## TaI4Br [P-1]
r2SCAN+rVV10 results
density: 5.66 g/cm³
energy above competing phases: 11 meV/atom
cohesive energy: 3.23 eV/atom

## rhombohedral CaNi₃Mn₄O₈ [R-3m, no. 166]
r2SCAN meta-GGA results
density: 5.64 g/cm³
energy above competing phases: 152 meV/atom
cohesive energy: 4.97 eV/atom

## monoclinic Ba₂TiOF₆ [Cc, no. 9]
DFT (PBE) results
density: 4.70 g/cm³
energy above competing phases: 11 meV/atom
cohesive energy: 5.59 eV/atom

## CsCdBr3 [Pm-3m]
DFT (PBE) results
density: 4.55 g/cm³
energy above competing phases: 33 meV/atom
cohesive energy: 2.37 eV/atom
expt.: CsCdBr3 (hexagonal, P63/mmc): density = 4.77 g/cm³

## orthorhombic Sr₂Ni₂GeP [Pnma, no. 62]
r2SCAN+rVV10 results
density: 5.14 g/cm³
energy above competing phases: 5 meV/atom
cohesive energy: 4.33 eV/atom
states at Fermi level: 0.50 per eV per atom

## LuIr2Be3 [P6/mmm]
r2SCAN meta-GGA results
density: 12.05 g/cm³
cohesive energy: 5.58 eV/atom
states at Fermi level: 0.59 per eV per atom

## monoclinic K₆O₂(O₂) [C2/m, no. 12]
r2SCAN meta-GGA results
density: 2.40 g/cm³
energy above competing phases: 19 meV/atom
cohesive energy: 2.80 eV/atom

## monoclinic Sr₂CrUO₆ [P2₁/c, no. 14]
r2SCAN meta-GGA results
density: 6.91 g/cm³
cohesive energy: 6.18 eV/atom

## trigonal NaCrS₂ (sodium chromium disulfide) [P-3m1, no. 164]
r2SCAN+rVV10 results
density: 3.25 g/cm³
cohesive energy: 4.03 eV/atom
expt.: NaCrS2 (caswellsilverite, R-3m): density = 3.3 g/cm³ (calculated from cell, X-ray)

## hexagonal Ti₂Fe₅ [P6/mmm, no. 191]
DFT (PBE) results
density: 6.99 g/cm³
energy above competing phases: 108 meV/atom
cohesive energy: 5.17 eV/atom
states at Fermi level: 0.71 per eV per atom

## tetragonal NiBe₅B [P4/mmm, no. 123]
r2SCAN meta-GGA results
density: 3.34 g/cm³
cohesive energy: 4.39 eV/atom
states at Fermi level: 0.207 per eV per atom

## cubic YMgAu₂ [Fm-3m, no. 225]
DFT (PBE) results
density: 10.05 g/cm³
energy above competing phases: -35 meV/atom
cohesive energy: 3.74 eV/atom
states at Fermi level: 0.53 per eV per atom

## Li3Bi [R3m]
DFT (PBE) results
density: 4.62 g/cm³
energy above competing phases: 20 meV/atom
cohesive energy: 2.36 eV/atom
expt.: Li3Bi (Fm-3m): density = 5.06 g/cm³

## hexagonal CaSi₂ (calcium disilicide) [P6₃/mmc, no. 194]
r2SCAN meta-GGA results
density: 2.52 g/cm³
energy above competing phases: 77 meV/atom
cohesive energy: 4.16 eV/atom
states at Fermi level: 0.29 per eV per atom
expt.: CaSi2 (R-3m): density = 2.5 g/cm³ (298 K)

## trigonal Cs₂Au₂Sb [P-3m1, no. 164]
r2SCAN meta-GGA results
density: 6.48 g/cm³
energy above competing phases: 35 meV/atom

## orthorhombic K₂NiP₂ [Pnma, no. 62]
r2SCAN meta-GGA results
density: 2.71 g/cm³
energy above competing phases: 92 meV/atom
cohesive energy: 3.12 eV/atom